DFT results

AgSrBa2 [Pnma], (100) face, 4.2 Å thick film by vdW-DF-cx -> E_vac − EF 0.62 eV
ScSbSe2Te, As(Te) center (next to 3 Sb) in a sheet, 1 out of 6 by r²SCAN (remark: doubtful) -> E_vac − EF 5.26 eV
Ag3AuBa3, thin (100)-oriented layer, about 11 Å thick, orientation given in the ordered crystal's axes, with copper in place of the outermost silver by HSE06 -> E_vac − EF 2.44 eV
IrBaAs2, thin (001)-oriented layer, about 11 Å thick, orientation given in the ordered crystal's axes, with ruthenium in place of the outermost iridium by r²SCAN -> E_vac − EF 3.26 eV
Al2MgB6 [P6/mmm], (10-10) face, 9.1 Å thick film by r²SCAN (remark: doubtful) -> E_vac − EF 5.17 eV
Cu3Au-type Ir3Nb, (311) face, 4.7 Å thick film by r²SCAN -> E_vac − EF 4.85 eV
ZrAuAl2 [Cmcm], (001) surface, 13.4 Å film by HSE06 -> E_vac − EF 4.28 eV
Sn2In3RhSc3 [P-62m], (10-10) face, 12.7 Å thick film by r²SCAN+SOC -> E_vac − EF 3.82 eV
Zn2Sr3Ba [P4mm], (110) face, 8.3 Å thick film by HSE06 -> E_vac − EF 2.69 eV
Pd8SbTe2, thin (100)-oriented layer, ca. 7 Å thick, in the ordered crystal's own setting by WC -> E_vac − EF 4.59 eV
NiPdFe [I4mm], (100) face, 6.5 Å thick film by PBEsol+SOC -> E_vac − EF 4.43 eV
Zn5Zr4Ca [P4/mmm], (110) face, 9.5 Å thick film by PBEsol -> E_vac − EF 3.93 eV
GaPt3, thin (101)-oriented layer, thickness of about 9 Å, with substitution of the outermost Pt by Ni by PBEsol -> E_vac − EF 4.96 eV
ScRhCuAl [F-43m], (110) surface, 13.1 Å film by HSE06 -> E_vac − EF 3.92 eV
Ru2CoCuAl2 [P4/mmm], (110) surface, 8.2 Å film by LDA -> E_vac − EF 4.88 eV
La6NO5 [C2/m], (010) surface, 16.3 Å film by HSE06 -> E_vac − EF 2.84 eV
La5FeAg2, (010) film, about 12 Å thick (on the ordered crystal's own axes) by vdW-DF3-opt1 -> E_vac − EF 3.22 eV
Sc3RhNi2Sn3, (10-10) film, about 13 Å thick (on the ordered crystal's own axes), with Y for the outermost Sc by r²SCAN -> E_vac − EF 3.37 eV
BiY4Mg3 [R-3m], (10-10) face, 7.7 Å thick film by PBEsol -> E_vac − EF 3.27 eV
Ga3Pd2Y3Ge [P-62m], (10-10) face, 19.1 Å thick film by LDA -> E_vac − EF 3.01 eV
AlZn4, thin (10-11)-oriented layer, film thickness ~10 Å, {733}-oriented with respect to the parent cubic axes, Ag in place of the outermost Zn by HSE06 -> E_vac − EF 4.20 eV
NiCo2Fe [P4mm], (110) face, 3.5 Å thick film by PBEsol -> E_vac − EF 4.80 eV
zinc indium sulfide [P6_3mc], free-standing 2D crystal, 1-layer slab by rev-vdW-DF2 (remark: doubtful) -> E_vac − EF 6.68 eV
Ga2MoNb2 [P4/mbm], (100) face, 13.5 Å thick film by r²SCAN+SOC -> E_vac − EF 4.30 eV
Zn2Ir3Y3Mg [Amm2], (010) face, 18.3 Å thick film by SG4 -> E_vac − EF 2.84 eV
TaNb6Mo2 [C2/m], (100) surface, 4.9 Å film by r²SCAN+SOC -> E_vac − EF 3.52 eV
SnCo4Sc5 [P4/mmm], (110) face, 8.7 Å thick film by r²SCAN (remark: doubtful) -> E_vac − EF 4.02 eV
InRu2Y3 [P4/mmm], (110) face, 9.7 Å thick film by EV93 -> E_vac − EF 3.11 eV
Pd2YSi [P6_3/mmc], (11-20) face, 10.6 Å thick film by HSE06 -> E_vac − EF 3.98 eV
YTaAl [P4/nmm], (100) surface, 10.1 Å film by HSE12 -> E_vac − EF 3.49 eV
tricopper silicide [Pm-3m], (111) face, 8.3 Å thick film by LDA -> E_vac − EF 5.17 eV
Ag4Lu [I4/m], (110) face, 9.4 Å thick film by vdW-DF -> E_vac − EF 4.04 eV